Calculations on BiInTe$_3$ (space group C2/m) with PBE+D3(BJ) yield a density of 7.320 g/cm³, a mean distance to the nearest neighbour of 3.006 Å, a lattice constant a of 19.93 Å, a lattice constant b of 4.338 Å, a lattice constant c of 7.473 Å and a β of the conventional cell of 97.18 °.
With PBE+D3(BJ), we obtain for the (010) surface plane of alpha-cadmium diphosphide (5.5 Å thin film) an electron affinity of 3.53 eV.
With PBE+rVV10L, we obtain for the point defect Hg$_\text{Sb}$ in a sheet of BiSbTe$_3$ (substitution level 1/4) a work function of 5.06 eV.
With PBEsol, we obtain for GeSi$_2$N$_4$ (space group Cc) a lattice constant a of 6.539 Å, a lattice constant b of 9.335 Å and a lattice constant c of 5.688 Å.
With MACE-MPA-0 (machine-learned potential), we obtain for the point defect V$_\text{O}^{0}$ (site 7 of 8) in ordered Mg$_{0.375}$Zn$_{0.625}$O (space group P3m1) (vs. pure elements, 48 atoms/cell) a formation energy of 4.22 eV.
Calculations on the (010) surface plane of Cd$_5$HgSe$_3$Te$_3$ (space group Cm) (6.7 Å thin film) with PBEsol yield a mean distance to the nearest neighbour of 2.638 Å, a distance between the film's outermost nuclei of 4.984 Å and a shortest distance between two atoms of 2.576 Å.
Calculations on HfZrS4 (space group P2/m) with HSE06@PBE yield a calculated band gap of 1.64 eV.
Calculations on ScInGeSiO$_7$ (space group P1) with LDA (remark: doubtful: it includes the strain energy of another functional's geometry) yield a formation energy of -2.69 eV per atom.
With r2SCAN+rVV10, we obtain for MgZn$_2$Te$_3$ (space group P3m1) a formation energy of -0.68 eV per atom.
With PBE, we obtain for Cl substituting for S (next to 2 Hf and 1 Sn) in a sheet of HfSnS4 (4.17% Cl) a density of states within about 0.4 eV of the Fermi level of 0.079 states/eV per atom.
Calculations on the (11$\bar{2}$0) surface plane of In$_2$NSb (space group R3m) (3.9 Å thin film) with PBE yield an ionization energy of 4.91 eV.
With PBE, we obtain for a neutral S interstitial in Hg2SSe (space group P3m1) (36-atom cell) a largest shift of a host atom of 1.130 Å.